Simulation summary

## As₈Ge₃Hg₂Mg₂Pb (space group C2, #5)
MS2 results
remark: doubtful: it includes the strain energy of another functional's geometry
E_mix (ref. MgHgPb₂As₄ and MgHgGe₂As₄, both I4̄): 10.03 meV atom⁻¹

## Mg2Hg2Pb3GeAs8 (space group C2)
MS2 results
remark: doubtful: it includes the strain energy of another functional's geometry
E_mix (ref. MgHgPb₂As₄ and MgHgGe₂As₄, both I4̄): 8.109 meV atom⁻¹